When the C(i)-Sn(Si) complex in diamond cubic Si (space group Fd-3m) (charge +1, spin 1/2, about Cs symmetry, nucleus: Si with 1 C at 1.82 Å and 3 Si at 2.34 to 2.40 Å, 1.82 Å from the atom with the most spin) is calculated with HSE06 hybrid DFT (remark: sensitive to the k-mesh; rough, as it's sensitive to the k-mesh; the isotropic part lacks core polarization), the smallest-magnitude principal value of the ²⁹Si hyperfine tensor is 27.5 MHz, the median-magnitude eigenvalue of A(²⁹Si) is 29.7 MHz and the largest-magnitude principal value of the ²⁹Si hyperfine tensor is 31.8 MHz.